Simulation summary

Crystal & Case & Method & Remark & Result \\
\hline
interstitial H in amorphous InGaZnO4 of low density (4.75 g/cm³) & mean over samples & HSE06 + transition-state theory with r2SCAN prefactors & a learned potential made the glass; the activation energy is too high, to judge by measurements & activation energy of the defect's diffusivity (charge +1, 100 to 400 °C) 1.51 eV \\
gaseous Ge(vinyl)⁺ & singlet, cation of: vinylgermanium & ωB97X-D3(BJ) & - & Hirshfeld charge on the Ge atom 0.79 e; Hirshfeld charge on the vinyl ligand 0.21 e \\